{"compound": "bare Ru(0001)", "system": "tricarbonyl(2,3-dimethylbutadiene)ruthenium adsorbed on a full inhibitor layer of pyridine (bound by pyridine → pyridine*; 2.5 per nm²), less one molecule per cell,, 1.57 nm² cell, gas at 10 Pa", "method": "transition-state theory on r2SCAN+rVV10", "remark": "not checked against measurements; with estimated vibrations", "log10(θ) at adsorption-desorption equilibrium for the intact molecule, 250 °C, reactions ignored": 0.0}